First-principles data

Compound & Symmetry & Case & Theory & Remark & Result \\
\hline
Sn$_2$NiPd$_3$Sb$_6$ & R$\bar{3}$, rhombohedral & - & r²SCAN & - & a 9.181 angstrom; c 11.16 angstrom; D$_{calc}$ 8.230 g cm⁻³; ⟨d$_{NN}$⟩ 2.634 angstrom; shortest Sn nearest-neighbour distance 2.683 angstrom; distance from Sn to its farthest first-shell neighbor 2.880 angstrom \\
Nb$_2$FeCa$_3$O$_9$ & P$\bar{3}$m1, trigonal & at 12 GPa & PBEsol & doubtful: the cells may be in different spin or electronic states, so their differences needn't come from the stated change & a 5.363 angstrom; c 6.593 angstrom; D$_{calc}$ 5.115 g cm⁻³; ⟨d$_{NN}$⟩ 2.037 angstrom; shortest Fe nearest-neighbour distance 1.830 angstrom; distance from Fe to its farthest first-shell neighbor 1.830 angstrom \\
Ni$_3$P$_2$ & P$\bar{4}$m2, tetragonal & - & r²SCAN & - & a 3.226 angstrom; c 5.785 angstrom; D$_{calc}$ 6.563 g cm⁻³; ⟨d$_{NN}$⟩ 2.193 angstrom; shortest P nearest-neighbour distance 2.189 angstrom; distance from P to its farthest first-shell neighbor 2.366 angstrom \\
Cd$_5$S$_4$Se & R3m, rhombohedral & -0.5% biaxial strain in the (0001) plane & r²SCAN & - & a 4.173 angstrom; c 51.66 angstrom; D$_{calc}$ 4.918 g cm⁻³; ⟨d$_{NN}$⟩ 2.553 angstrom; shortest S nearest-neighbour distance 2.539 angstrom; distance from S to its farthest first-shell neighbor 2.552 angstrom \\